Simulation summary

formula, space group, case, theory, remark, workfunction [eV]
WV, -, "(100) film, t ≈ 8 Å, outermost V atoms replaced with Ti", r²SCAN, -, 3.92
LaRu2Sb2, -, "(101) film, about 8 Å thick (on the ordered crystal's own axes), with Bi for the outermost Sb", r²SCAN, -, 4.36
tetragonal Rh4Fe (101) surface, I4/mmm, film thickness 7.9 Å, r²SCAN, not the ground state; doubtful, 4.43
TiNiCu2, P4/nmm, "(001) surface, 10.4 Å film", r²SCAN, -, 4.75
InNiPtHf, -, "(110) film, t ≈ 9 Å, outermost In atoms replaced with Ga", rMS-RPBEl, -, 4.02
hexagonal InMg2N (11-20) surface, P63/mmc, film thickness 4.8 Å, HSE06, -, 4.04
Al2VTi, -, "(100) film, thickness ≈ 8 Å, indexed as {110} in the underlying tetragonal cell", r²SCAN, -, 4.25
Ti2VGe6, C222, "(001) surface, 6.7 Å film", HSE06, -, 4.12